Calculated properties

| Crystal | Symmetry | System | Theory | Result |
|---|---|---|---|---|
| NbWC2 | P-6m2 | - | PBEsol | E_f -0.16 eV/atom |
| GeSi11 | Cm | +2.4% biaxial strain in the (001) plane | PBE | d_max from Ge to its first coordination shell 2.466 angstrom; strain perpendicular to the (001) plane -1.383 % |